O vacancy near the interface of m-HfO2(001) on a-SiO2, 2.2 Å into the amorphous SiO2 from interface 1, total charge 0, reaction: among the atoms of Si-Si + NH3, a step that breaks Si-Si and N-H and forms Hf-O, Hf-N, Hf-O, Si-O and Si-H; HISS (remark: one path at one site in one model; not checked against measurements); energy of the initial state relative to the neutral site alone and NH3 in the gas -0.30 eV; energy of the final state relative to the neutral site alone and NH3 in the gas -2.88 eV